Computed values

formula & symmetry & case & functional & calculated direct gap Eg,dir [eV] & measured \\
\hline
wurtzite magnesium telluride (10-10) surface & - & 15.8 Å thin film & HSE06@PBE & 3.271 & bulk MgTe (β, wurtzite, P63mc): band gap 3.49 eV (direct) \\
monoclinic In2SeS & Pm & ultrathin sheet, 2 monolayers & PBE+D3(BJ) & 1.261 & - \\
monoclinic SiGe2N4 (010) surface & P21/m & 7.6 Å thin film & optB88-vdW & 1.015 & - \\
trigonal ScAlN2 (11-20) surface & P3m1 & 5.0 Å thin film & HSE06 & 2.820 & - \\
TlBS3 & P21/c & - & HSE06@PBE & 2.765 & - \\
α-copper indium selenide (110) surface & - & 8.3 Å thin film & PBE & 0.596 & bulk CuInSe2 (chalcopyrite, I-42d): band gap 1.04 eV \\
orthorhombic B3SbAs2 & Imm2 & - & HSEsol & 2.024 & - \\
monoclinic hafnium zirconate (001) surface & P21/c & 10.8 Å thin film & PBE & 3.558 & - \\